DFT (r2SCAN) run on Zn2CoNb (F-43m) finished: Nb 4d partial density of states at the Fermi level per eV per Nb atom = 0.10, Co 3d partial density of states at the Fermi level per eV per Co atom = 0.22, Zn 3d partial density of states at the Fermi level per eV per Zn atom = 0.002
r²SCAN+U run on CoNa3Cl6 (P-1) finished: NN Co–Cl separation = 2.37 Å, NN Na–Cl separation = 2.75 Å
DFT (r2SCAN) run on Al5Ir3La (Pnma) finished: bulk resistivity times mean free path along the axis where the product is largest = 49.4 ×10⁻¹⁶ Ω m²
hybrid DFT (HSE06) run on GaHTe (Cm) finished: calculated band gap = 1.99 eV
hybrid DFT (HSE06) run on InPdSb (F-43m) finished: calculated E_gap with SO coupling = 0.00 eV
DFT (r2SCAN) run on CoNi2Ir (I-4m2) finished: bulk modulus B = 239 GPa
r²SCAN+rVV10 run on C4H6CdN8S2 (P2_1/c) finished: m*_e (∥ layers) = 4.2 mₑ, density of states effective mass for electrons = 7.8 mₑ, N_C (300 K) = 5.4e+20 cm^-3, gap to the next-higher conduction band = 0.00 eV, hole effective mass = 1.8 mₑ, effective hole mass in the layer plane = 1.2 mₑ
hybrid DFT (HSE06) run on Zn2PI (I-42d) finished: calculated band gap = 2.90 eV